Calculated properties

| crystal | space group | method | softest optical mode frequency at q = 0 (negative if unstable) [cm^-1] |
|---|---|---|---|
| Ba4Pb2BiAsSb2 | Pm | PBEsol | 21.96 |